methylated amorphous SiO2 with 2.8 × 10¹⁴ Si-CH3/cm² and 1.4 × 10¹⁴ OH/cm² (SiOCH model), reaction O-H* + CoCp2 → O-Co(C5H5)* + CpH (CoCp2 = bis(cyclopentadienyl)cobalt) at a full inhibitor layer of acetic acid (bound by AcOH + OH* → C2H3O2* + H2O; 0.7 per nm²), 1.45 nm² cell, gas at 10 Pa / transition-state theory on rev-vdW-DF2//r2SCAN+rVV10 (remark: not checked against measurements; one patch of a glass that a learned potential made; the slab may have a lower form; with estimated vibrations) / E_A (Arrhenius) for volatile product desorption at 250 °C: 1.05 eV / log10 k in s⁻¹ for the product desorption step at 250 °C: 9.1
amorphous Si3N4 with 4.3 F and 4.3 NH per nm², reaction F* + BuSH → SBu* + HF (BuSH = butanethiol), 1.16 nm² cell, gas at 10 Pa / transition-state theory on ωB97M-V//r2SCAN+rVV10 (remark: not checked against measurements; its edge-sharing tetrahedra may be unusually reactive; one patch of a glass that a learned potential made; the slab has a lower form) / E_A (Arrhenius) for volatile product desorption at 250 °C: 0.31 eV / log10 k in s⁻¹ for the product desorption step at 250 °C: 12.0